Simulation summary

Crystal & Space group & Theory & Wavelength of the reflectance dip [nm] & dip reflectivity R_dip [%] \\
\hline
SnInSe₂ & I4mm & r2SCAN+rVV10 & 600 & 38 \\
YSc5Ni4 & P4/mmm & r2SCAN meta-GGA & 450 & 36 \\